Simulation summary

| crystal | system | theory | remark | theoretical mean energy of the minority-spin Bi p level in the gap (above the valence band edge) [eV] | theoretical bottom of the minority-spin Bi p level in the gap (above the valence band edge) [eV] | theoretical top of the minority-spin Bi p level in the gap (above the valence band edge) [eV] | filling of the minority-spin Bi p level in the gap [%] | share on Bi of the minority-spin Bi p level in the gap [%] |
|---|---|---|---|---|---|---|---|---|
| Bi-doped 4H-SiC (P6₃mc, 3.0×10²¹ cm⁻³, 6.25% of C sites substituted) | ordered neutral h-site dopants, 4 Si neighbors, undoped-host lattice (r2SCAN), site sym. 3m, w/o SOC | DFT (r2SCAN) | not checked against measurements; another form is close in energy, and other methods may prefer it; the valence band edge is ill-defined | 0.52 | -0.030 | 1.08 | 100 | 35 |